DFT results

| Compound | Space group | Theory | Result |
|---|---|---|---|
| GaRh2Mg8 | C2/m | r2SCAN | electrons per atom (filled shells, Rh 4d) 9.0; band centre from the Fermi level (filled shells, Rh 4d) -2.22 eV; electrons per atom (filled shells, Ga 4s) 1.7; band centre from the Fermi level (filled shells, Ga 4s) -6.20 eV; electrons per atom (filled shells, Ga 4p) 3.7; band centre from the Fermi level (filled shells, Ga 4p) -2.43 eV |
| CuRhSr | C2/m | r2SCAN | electrons per atom (filled shells, Rh 4d) 8.8; band centre from the Fermi level (filled shells, Rh 4d) -1.79 eV; electrons per atom (filled shells, Cu 3d) 9.8; band centre from the Fermi level (filled shells, Cu 3d) -2.78 eV |